Within RPBE//rev-vdW-DF2, CHCOH adsorbed on Ni(111) (remark: the same calculation in rev-vdW-DF2 missed its lab check) is found to have an adsorption energy (negative values indicate binding) of -2.34 eV and an E_form (ref. CH₄(g), H₂O(g), H₂(g)) of 3.30 eV.

Within optB88-vdW//rev-vdW-DF2, HN(CH3)2 adsorbed on Ru(0001) (remark: the same calculation in rev-vdW-DF2 missed its lab check) is found to have an adsorption energy (negative values indicate binding) of -1.44 eV and an E_form (ref. CH₄(g), NH₃(g), H₂(g)) of 0.44 eV.

Within rev-vdW-DF2, SiMe3F adsorbed on Ir(111), with a quarter layer of O in fcc hollows (2×2) (coverage 0.98 per nm², intact) (remark: not checked against measurements) is found to have an E_ads (negative for stable adsorption) of -0.52 eV.

Zr(NMe2)4 adsorbed on β-Si3N4(0001) with 6.0 F and 6.0 NH per nm² (coverage 0.67 per nm², intact) was studied in rev-vdW-DF2//r2SCAN+rVV10 (remark: not checked against measurements; at best metastable, as a reacted form is lower in r2SCAN+rVV10), where its E_ads (negative for stable adsorption) equals -0.53 eV.